DFT results

With r²SCAN+rVV10, we obtain for the reaction O-Sb(OEt)2* + H → O-Sb(OEt)* + EtOH (ligand's removal by a hydrogen atom; following O-H* + Sb(OEt)3 → O-Sb(OEt)2* + EtOH; the grafted Sb is bonded to one O of the surface) on α-cristobalite SiO2(101) surface with a single-silanol density of 4.9 nm⁻² (1.63 nm² cell) a Bader charge of the reacting Sb atom at the transition state of 1.82 e, a Bader charge of the reacting O atom at the transition state of -1.09 e and a Bader charge of the reacting H atom at the transition state of 0.06 e.